Calculated properties

- AlNi (No. 221), Li_Al, rich limits set by the pure elements or spontaneous vacancies, ignoring other compounds: optB86b-vdW on r2SCAN geometries (remark: not checked against measurements) solution energy (Ni-rich, Li from bulk Li) -0.37 eV, solution energy (Al-rich, Li from bulk Li) 0.69 eV
- TiN (No. 225), Li_i: RPBE on r2SCAN geometries (remark: not checked against measurements) solution energy (against bulk Li) 4.02 eV
- HfN (Fm-3m), Ag on Hf's site: PBEsol on r2SCAN geometries (remark: not checked against measurements) solution energy (against bulk Ag and bulk Hf) 4.83 eV
- WC (No. 187), Cu_i: PBEsol on r2SCAN geometries (remark: not checked against measurements) solution energy (against bulk Cu) 6.34 eV
- Si22C22O33H66 supercell representing low-k OSG (SiCOH) with one terminal methyl per Si, one H2O molecule, at one cell's lowest site, centred 1.33 Å from the nearest atom of the undisturbed glass, closest contact H to O 1.87 Å: r2SCAN+rVV10 (remark: not checked against measurements; the glass is a bond-switching model) solution energy (from the free gas, negative if bound) -0.58 eV, zero-point correction to the solution energy 0.09 eV
- Sn interstitial in a-SiO2, charge 0, mean over cells' lowest sites: DD-PBE0 on r2SCAN geometries (remark: not checked against measurements; a learned potential made the glass) solution energy (against a free Sn atom) -0.25 eV
- SiO2 (amorphous, densified), one triplet O2 molecule, at one cell's lowest site, centred 2.79 Å from the nearest atom of the undisturbed glass, closest contact O to O 2.75 Å: rev-vdW-DF2 on r2SCAN+rVV10 geometries (remark: not checked against measurements; the glass is a bond-switching model; the search can miss sites where the gas takes an electron or reacts) solution energy (from the free gas, negative if bound) -0.13 eV
- AlRu (No. 221), P_i, most stable site, P next to 2 Al and 4 Ru, P taken from PH3 with release of H2: r2SCAN (remark: not checked against measurements) solution energy (without zero-point energy) 2.80 eV, solution energy (with zero-point energy) 2.66 eV
- Ru interstitial in a-TiO2, charge +4, Fermi level at mid-gap, mean over cells' lowest sites: DD-PBE0 on r2SCAN geometries (remark: not checked against measurements; a learned potential made the glass) solution energy (against a free Ru atom) -6.44 eV
- Ru interstitial in a-ZrO2, charge +1, Fermi level at mid-gap, mean over cells' lowest sites: HSE06 on r2SCAN geometries (remark: not checked against measurements; a learned potential made the glass) solution energy (against a free Ru atom) -3.69 eV
- an extra Na atom in hydrogenated amorphous silicon carbonitride (SiCN:H) with 39% H, charge +1, Fermi level at mid-gap, mean over cells' lowest sites: PBEsol on r2SCAN geometries (remark: not checked against measurements; the glass is a bond-switching model; the glass settled further in some cells) solution energy (against bulk Na) -0.32 eV, solution energy (against a free Na atom) -1.48 eV
- hydrogenated amorphous silicon nitride (a-SiN:H, 20 at.% H, Si44N62H26 supercell), one CH4 molecule, at one cell's lowest site, centred 3.08 Å from the nearest atom of the undisturbed glass, closest contact H to H 2.53 Å: PBE0-D3(BJ) on r2SCAN+rVV10 geometries (remark: not checked against measurements; the glass is a bond-switching model) solution energy (from the free gas, negative if bound) -0.43 eV